Crystal	Space group	Method	Density [g/cm³]	Energy above competing phases [meV/atom]	Cohesive energy [eV/atom]	States at Fermi level [per eV per atom]
Ag1 Se3 Y4	Cmmm, No. 65	r²SCAN+rVV10	5.99	33	5.17	0.63